Computed values

MnSbTe (P21/c), (001) facet, 8.9 Å slab by PBEsol+DMFT -> largest persistent d-electron local moment in the paramagnet 3.264 μ_B, largest unscreened (instantaneous) d-shell local moment 3.456 μ_B
PdAu7 (Fm-3m) by PBEsol+DMFT -> largest persistent d-electron local moment in the paramagnet 0.013 μ_B, largest unscreened (instantaneous) d-shell local moment 0.585 μ_B
MnCo2Ge (Fm-3m), Na substituting for Ge, 12.5% Na by PBEsol+DMFT -> largest persistent d-electron local moment in the paramagnet 3.386 μ_B, largest unscreened (instantaneous) d-shell local moment 3.568 μ_B
cubic Laves phase TaCo2, substitutional Cr on the Ta site (Cr(Ta)), on 1 of 8 sublattice sites by PBEsol+DMFT -> largest persistent d-electron local moment in the paramagnet 2.987 μ_B, largest unscreened (instantaneous) d-shell local moment 3.389 μ_B
cupric molybdate-III (P-1), substitutional Se on the Cu site (Se(Cu)), on 1 of 4 sublattice sites by PBEsol+DMFT (remark: not the ground state) -> largest persistent d-electron local moment in the paramagnet 0.936 μ_B, largest unscreened (instantaneous) d-shell local moment 1.662 μ_B
Ti8C5 (R-3m), Cl substituting for C (site 2 of 3), 5% Cl by PBEsol+DMFT -> largest persistent d-electron local moment in the paramagnet 0.099 μ_B, largest unscreened (instantaneous) d-shell local moment 1.579 μ_B
Rb3NiO2 (P42/mnm), (100) facet, 6.2 Å slab by PBEsol+DMFT -> largest persistent d-electron local moment in the paramagnet 1.042 μ_B, largest unscreened (instantaneous) d-shell local moment 1.204 μ_B
TiW2 (I4/mmm) by PBEsol+DMFT -> largest persistent d-electron local moment in the paramagnet 0.109 μ_B, largest unscreened (instantaneous) d-shell local moment 1.595 μ_B, mass enhancement factor 1.048
Co2NiCu (P3m1), (11-20) facet, 3.7 Å slab by PBEsol+DMFT -> largest persistent d-electron local moment in the paramagnet 1.584 μ_B, largest unscreened (instantaneous) d-shell local moment 1.858 μ_B, mass enhancement factor 4.092
Ba2PdO2F2 (I4/mmm), K substituting for Ba, 1 in 10 by PBEsol+DMFT -> largest persistent d-electron local moment in the paramagnet 0.163 μ_B, largest unscreened (instantaneous) d-shell local moment 0.914 μ_B
D019 MoCo3, substitutional W on the Mo site (W(Mo)), W doping level: 25% by PBEsol+DMFT -> largest persistent d-electron local moment in the paramagnet 0.235 μ_B, largest unscreened (instantaneous) d-shell local moment 1.766 μ_B
Rh2MoWO10 (Pmm2) by PBEsol+DMFT -> largest persistent d-electron local moment in the paramagnet 0.156 μ_B, largest unscreened (instantaneous) d-shell local moment 1.532 μ_B, mass enhancement factor 1.126
CuNi5Sb2 (I4/mmm) by PBEsol+DMFT -> largest persistent d-electron local moment in the paramagnet 0.126 μ_B, largest unscreened (instantaneous) d-shell local moment 0.984 μ_B, mass enhancement factor 1.478
ordered MnP0.5As0.5 (Pmn21), (100) facet, 9.7 Å slab by PBEsol+DMFT -> largest persistent d-electron local moment in the paramagnet 2.925 μ_B, largest unscreened (instantaneous) d-shell local moment 3.217 μ_B
MnPt3 (P63/mmc), (0001) surface, 6.8 Å film by PBEsol+DMFT -> largest persistent d-electron local moment in the paramagnet 4.031 μ_B, largest unscreened (instantaneous) d-shell local moment 4.124 μ_B
Pt5NiAs (Pmmm), substitutional Pb on the As site (Pb(As)), on 1 of 4 sublattice sites by PBEsol+DMFT -> largest persistent d-electron local moment in the paramagnet 0.534 μ_B, largest unscreened (instantaneous) d-shell local moment 1.063 μ_B